Calculated properties

compound & space group & theory & isochoric specific heat at 298 K [J/(g K)] \\
\hline
stannite Cu$_{2}$ZnSiTe$_{4}$ & - & r²SCAN+rVV10 & 0.258 \\
MgZn$_{2}$F$_{6}$ & P4$_{2}$/mnm & r²SCAN & 0.705 \\
MnSO$_{4}$ & Pmn2$_{1}$ & r²SCAN+U & 0.655 \\
LiAgMnI4 & I-4 & r²SCAN+U+rVV10 & 0.248 \\
RbAuF$_{4}$ & I4/mcm & r²SCAN & 0.361 \\
Ca$_{2}$LaNbO$_{6}$ & Pc & r²SCAN & 0.494 \\
Na$_{4}$Li$_{5}$(BO$_{3}$)$_{3}$ & C2/c & r²SCAN & 1.17 \\
PdNb$_{2}$O$_{6}$ & C2/c & r²SCAN & 0.438 \\
MnGa$_{2}$SeS$_{3}$ & P1 & r²SCAN & 0.428 \\
TiAs$_{2}$O$_{7}$ & P2$_{1}$/c & r²SCAN & 0.568 \\
Gd$_{11}$Y$_{5}$O$_{24}$ & C2 & r²SCAN & 0.322 \\
Li$_{2}$BaBe$_{4}$O$_{6}$ & P4/ncc & r²SCAN & 0.727 \\
ordered Ba$_{0.5}$Sr$_{0.5}$CuO$_{2}$ & Amm2 & r²SCAN & 0.409 \\
LaY$_{7}$O$_{12}$ & I2$_{1}$2$_{1}$2$_{1}$ & r²SCAN & 0.427 \\
AsOF$_{3}$ & P1 & r²SCAN+rVV10 & 0.620 \\
BaSrMgAs$_{2}$ & Cmc2$_{1}$ & r²SCAN+rVV10 & 0.299 \\